Computed values

According to PET-OMat-S (machine-learned potential), SrGaB2O6 (space group R-3) has a min. optical phonon freq. at Γ (imag. as negative) of 119.8 cm⁻¹.
According to HISS, Li2PbGeCl6 (space group R3) has a min. optical phonon freq. at Γ (imag. as negative) of 51.40 cm⁻¹.
At the r²SCAN level, YNbSi (space group P4/nmm) shows a N(E) within ~0.2 eV of EF of 0.989 states/eV per atom, a direction-averaged Drude plasma frequency of 3.470 eV, a basal-plane Drude plasma energy ħω_p of 3.480 eV, an intraband plasma energy for polarisation parallel to the c axis of 3.451 eV, a (ρλ)_avg over directions of 13.04 10⁻¹⁶ Ω m² and a ρ0λ within the basal plane of 13.21 10⁻¹⁶ Ω m².
At the r²SCAN level, TiAgSn (space group F-43m) (remark: not the ground state) shows a N(E) within ~0.2 eV of EF of 1.314 states/eV per atom, an average Fermi velocity of 1.228 10⁵ m/s, a near-EF spin polarization of 84.33 %, a largest local spin magnetic moment μ_spin of 0.840 μB, a direction-averaged Drude plasma frequency of 2.023 eV and a (ρλ)_avg over directions of 25.64 10⁻¹⁶ Ω m².
At the LDA level, Y2RhGa3 (space group Cm) shows a N(E) within ~0.2 eV of EF of 0.591 states/eV per atom.
At the r²SCAN+D4 level, KCuGaBO4 (space group I-4) (remark: doubtful) shows a hole effective mass (harmonic mean over directions) of 8.332 m0.
According to HSEsol, La4Cu2LiZnSi4 (space group Imm2) has a N(E) within ~0.4 eV of EF of 0.412 states/eV per atom.
According to r²SCAN+D3(BJ), ZrSe2 (space group R-3m) has a cell volume per atom of 26.2 A^3/atom.